First-principles data

[GGA-PBEsol] Ni2 Pt1 (P-3m1, #164): total magnetic moment per atom = 0.57 μB/atom